Simulation summary

Nb2Ru (space group Fmmm)
functional: HISS
density of states within about 0.4 eV of the Fermi level: 0.551 states/eV per atom
highest zone-centre vibration of the computed cell: 300.5 cm⁻¹

tetragonal BaCaSb (space group P4/nmm, no. 129)
functional: DFT (r2SCAN)
remark: doubtful: the average over energy may be far from the value at the Fermi level itself, and can even change the other way
density of states within about 0.4 eV of the Fermi level: 1.121 states/eV per atom

orthorhombic Re2FeAl (space group Pmmm, no. 47)
functional: hybrid DFT (HSE06)
density of states within about 0.4 eV of the Fermi level: 0.426 states/eV per atom
spin polarisation near the Fermi level: -11.95 %
largest spin moment on one atom: 2.966 μB

tetragonal W2Al (space group I4/mmm, no. 139)
functional: DFT (r2SCAN)
remark: doubtful: the average over energy may be far from the value at the Fermi level itself, and can even change the other way
density of states within about 0.4 eV of the Fermi level: 0.599 states/eV per atom